We ran PBEsol on the (100) surface of NbSe$_4$ in P4/mcc, No. 124 (17.6 Å thick) and found that its work function is 5.31 eV.